First-principles data

Y₆Co₄NiPd in No. 139 was studied in DFT (PBEsol), where its formation energy equals -0.27 eV atom⁻¹.

SrPt2Cu3 in P6/mmm (on the lattice of SrPt2Au3) was studied in BEEF-vdW, where its density of states within about 0.2 eV of the Fermi energy equals 0.403 states/eV per atom.

ZnPSe₂S in No. 2 was studied in r2SCAN+D4, where its average volume per atom equals 22.0 Å3/atom.

Within MACE-MPA-0 (machine-learned potential), Cu2GeS3 in Imm2 (-0.75% uniaxial strain along [010]) (remark: without LO-TO splitting) is found to have a maximum zone-center phonon frequency (no LO-TO splitting) of 357 cm⁻¹.

Within r2SCAN+D3(BJ), Sn₃SeS₅ in No. 156 is found to have a harmonic average of the effective mass of holes over crystal directions of 0.569 m_e.

Zr₆AuSn in No. 200 was studied in PET-OMat-S (machine-learned potential), where its average volume per atom equals 21.6 Å3/atom.

Within DFT (PBEsol), BeZn₃Te₄ in No. 6 is found to have an average volume per atom of 26.4 Å3/atom.

Within r2SCAN meta-GGA, Co₄Zn in No. 87 (under an applied pressure of 4 GPa) is found to have a net magnetic moment μ of 1.38 Bohr magnetons per atom.

Within HSE12, TiNbRu₂ in No. 123 is found to have a density of states within about 0.2 eV of the Fermi energy of 0.388 states/eV per atom, a Fermi velocity averaged over the Fermi surface of 6.079 10⁵ m/s, a Voigt–Reuss–Hill shear modulus of 120.0 GPa, a VRH-averaged elastic modulus E of 312.1 GPa, an elastic stiffness c11 of 412.4 GPa and an elastic stiffness c12 of 196.4 GPa.

Cu3Au-type TiPt₃ (under an applied pressure of 12 GPa) was studied in MS-PBEl, where its density of states within about 0.2 eV of the Fermi energy equals 0.324 states/eV per atom and its Fermi velocity averaged over the Fermi surface equals 3.188 10⁵ m/s.

Within PET-MAD-S 1.6 (machine-learned potential), MgAgAs-type TiPtGe ((110)-plane biaxial strain: -3%) is found to have an average volume per atom of 16.9 Å3/atom.

Within PBEsol+DMFT, Ni₃Ag in No. 25 is found to have a highest long-lived on-site d-electron moment in the paramagnetic (PM) phase of 0.416 μB, a largest instantaneous d-shell moment m_inst of 1.028 μB and a QP mass enhancement of 2.720.